DFT results

SnO2 anatase, stress-free, space group I41/amd, the ideal anatase cell's axes a ≤ b, single domain at 0 K and fixed strain by DFT-PBEsol (remark: the same calculation in r2SCAN+rVV10 missed its lab check) => static κ along the a axis 10.3, εb(0) 10.3, static εr along c 8.61